| Compound | Space group | Case | experiment | Functional | Remark | Result |
|---|---|---|---|---|---|---|
| silicon | C2/m | (010)-plane biaxial strain: +2.4% | unstrained Si (phase not stated): hole mass = 0.16 m_e (smallest effective mass) | PBEsol | - | hole conductivity effective mass (directional harmonic mean) 0.247 m₀; total energy per atom referenced to zero strain 13.78 meV per atom; average in-plane stress (tensile positive) 4.309 GPa |
| Ca5Cd4Sn | P4/mmm | - | - | r²SCAN | - | theoretical density 4.595 g/cc; average nearest-neighbour interatomic distance 3.296 Å; average distance from the Cd site to its 14 nearest neighbors 3.519 Å |
| BaNb4O6 | P4/mmm | - | - | r²SCAN+rVV10 | - | power reflection coefficient at 589 nm 45.47 %; n(589 nm) 3.161; imaginary part of the refractive index at 589 nm 2.423; n(193 nm) 1.733; imaginary part of the refractive index at 193 nm 1.432 |
| WRhCoCu | F-43m | - | - | MACE-MPA-0 (machine-learned potential) | - | mean atomic volume 13.3 Å^3/atom |
| Au2HgSiSe3Te | Cm | at the lattice parameters of Ag2HgSiSe3Te | - | PBEsol | - | average nearest-neighbour interatomic distance 2.451 Å; average distance from the Au site to its 4 nearest neighbors 2.666 Å |
| Ti4PtNiAl6 | Imm2 | - | - | vdW-DF-cx | - | calculated Eg 0.00 eV |
| Be2F3I | Cm | uniaxial [010] strain of +1.5%, laterally clamped | - | r²SCAN+D3(BJ) | - | total energy per atom referenced to zero strain 1.124 meV per atom; σ (uniaxial, tension positive) 1.660 GPa |
| ordered Ga0.5Al0.5Sb | P6_3mc | - | - | r²SCAN+D3(BJ) | - | lattice constant a 4.256 Å; length of lattice vector c 14.08 Å; theoretical density 5.116 g/cc; average nearest-neighbour interatomic distance 2.646 Å |
| Ag3AsSe4 | P-43m | - | - | rSCAN | doubtful | near-Fermi-level density of states (DOS, window half-width ≈ 0.2 eV) 0.375 states/eV per atom |
| Ir3Se2Te4 | C2/m | uniaxial strain ε = +0.75% along [100] | - | HSE06 | - | calculated Eg 0.00 eV |
| Ba6ZnAu | I4/mmm | - | - | r²SCAN | - | E_form -0.24 eV/atom |
| PtCo3Al | Imm2 | on the lattice of PtCu3Al | - | optPBE-vdW | - | near-Fermi-level density of states (DOS, window half-width ≈ 0.2 eV) 0.984 states/eV per atom; spin polarization around the Fermi energy -62.99 %; largest single-site spin moment (m_max) 1.757 μ_B |